First-principles data

1. Zn2TeSe (space group Cm), +1.6% biaxial strain in the (001) plane: MACE-MPA-0 (machine-learned potential) energy relative to the unstrained cell 1.342 meV/atom, mean in-plane stress, positive in tension 0.418 GPa
2. Sc₆Al₂CN (space group #225), uniaxial strain ∥ [111]: -1.2%: r2SCAN+rVV10 theoretical band gap 0.00 eV